Calculated properties

| compound | case | functional | remark | ⁹¹Zr hyperfine interaction tensor eigenvalue closest to zero [MHz] | A(⁹¹Zr) principal value (middle in magnitude) [MHz] | ⁹¹Zr hyperfine interaction tensor eigenvalue of greatest magnitude [MHz] |
|---|---|---|---|---|---|---|
| monoclinic HfO2 | Si_Hf–Zr_Hf, charge +1, spin 1/2, about C1 symmetry, nucleus: Zr with 7 O at 2.01 to 2.52 Å, part of the defect, 4.1 Å from the atom with the most spin | HSE06 | the isotropic part is numerically unsure by about 3 MHz; the isotropic part lacks core polarization | 0.81 | 0.88 | -1.05 |